1. V₂N [P-3m1, trigonal]: DFT (LDA) volume 10.1 Å³ per atom
2. BiSbSe₄ [Cmmm, orthorhombic]: revPBE density of states within about 0.2 eV of the Fermi level 0.773 states/eV per atom
3. Nb₃W₃Co₆Ag [Cm, monoclinic]: r2SCAN+SOC density of states within about 0.4 eV of the Fermi level 1.018 states/eV per atom
4. Bi₃Sb₅ [R3m, rhombohedral]: PBE0 (remark: doubtful: the step to a band edge, which was taken from another method's bands, may not hold here) theoretical smallest direct gap 1.017 eV
5. rutile SnO₂, -3% uniaxial strain along [001], other dimensions held: PBE0@PBE theoretical smallest direct gap 3.880 eV [measured: SnO2 (P42/mnm): band gap = 3.6 eV (n-type)]
6. Sn₂SiGeO₈ [Immm, orthorhombic], -2.25% biaxial strain in the (001) plane: GLLB-SC hole mass (harmonic mean over directions) 1.319 m_e
7. Co₃NiSi₄ [R3, rhombohedral], -1% biaxial strain in the (11-20) plane: PET-OMAD-S (machine-learned potential) volume 10.5 Å³ per atom
8. Cd₂SSe [Pmn2₁, orthorhombic]: revPBE volume 29.1 Å³ per atom